We ran r²SCAN on the V(Se)⁰ defect (site 3 of 3) in Pb₃SnSSe₃ (space group #25) (32-atom supercell, elemental reference states) (remark: doubtful) and found that its formation energy is 2.17 eV.